Computed values

CaLaRh4 (space group #216)
functional: r²SCAN
bulk modulus K: 141 GPa

Ba5IrBr5 (space group #12)
functional: r2SCAN+rVV10
mean Bader charge on barium atoms: 1.31 e
mean Bader charge on iridium atoms: -2.36 e
mean Bader charge on bromine atoms: -0.83 e

Cu3Au4Al2 (space group C2/m)
functional: r²SCAN
mean Bader charge on copper atoms: 0.11 e
mean Bader charge on gold atoms: -1.04 e
mean Bader charge on aluminum atoms: 1.91 e

V2Ru (space group #12)
functional: r²SCAN
calculated E_gap: 0.0 eV